Calculations on 4H-SiC (space group P63mc) (started as P63mc) with rev-vdW-DF2 yield an energy relative to the R3m structure of 0.56 meV/atom.
With SevenNet-0 (machine-learned potential), we obtain for rhombohedral KNbO3 (space group R3m) (started as R3c) an energy relative to the R3m structure of 0.00 meV/atom.
Calculations on trigonal CdZnS2 (space group No. 156) with PBE yield an energy relative to the R3m structure of 1.23 meV/atom.